Q: What does r2SCAN+U+rVV10 give for the (100) facet of monoclinic Ni(NO3)2·2H2O (P21/c)?
A: The ionization potential (IP) is 7.47 eV.

Q: What does r2SCAN+U+rVV10 give for the (10-12) surface of CuTcO4 (P3121) (remark: perhaps lowered by a distortion)?
A: The E_surf is 0.35 J/m^2.